First-principles data

## Cd₆Se₃STe₂ in C2
SevenNet-l3i5+D3(BJ) (machine-learned potential) results
Voigt–Reuss–Hill shear modulus: 11.86 GPa
aggregate Young's modulus Y (VRH): 32.82 GPa
maximum zone-centre vibrational frequency of the computational cell: 251.3 cm-1
alloy formation enthalpy from the I4̄m2 parent compounds Cd₃Se₂Te and Cd₃S₂Te: 0.238 meV/atom
Poisson's ratio (Voigt–Reuss–Hill average): 0.384
longitudinal wave speed c_L in a polycrystal: 3.366 km/s

## Li₄AgI₅ in R3m
PBEsol results
formation energy per atom: -1.17 eV per atom

## HgCd₄Se₄Te in Imm2
LDA results
average volume per atom: 28.8 Å³ per atom

## Pd₂PtSn in P4/mmm, ε_biax = -4.5% in the (001) plane, all other strains zero
rVV10 results
remark: without LO-TO splitting
highest-frequency Γ mode without LO–TO splitting: 237 cm-1

## V₅Mo in P3̄m1, ε_biax = +2.4% in the (0001) plane, all other strains zero
r2SCAN results
mean nearest-neighbour distance: 2.563 angstrom
minimum first-shell distance around V: 2.541 angstrom
largest V–ligand distance in the first coordination shell: 3.100 angstrom

## CuAu-ordered GaAlAs₂, under 8 GPa
PBEsol results
calculated electronic band gap: 1.17 eV

## B20 PtAl, ε_biax = +1.6% in the (111) plane, all other strains zero
r2SCAN results
remark: without LO-TO splitting
highest-frequency Γ mode without LO–TO splitting: 322 cm-1

## HfAgZn in P4/nmm
PET-MAD-S 1.6 (machine-learned potential) results
average volume per atom: 17.8 Å³ per atom